Calculated properties

PET-OMat-S (machine-learned potential) predicts that NbRhCo4 (No. 216) has a lowest optical phonon at the zone centre (negative if imaginary) of 104.4 cm⁻¹.
DD-RSH-CAM gives magnesium cyanamide (MgCN2) (No. 62) (at 6 GPa) a theoretical band gap of 7.22 eV.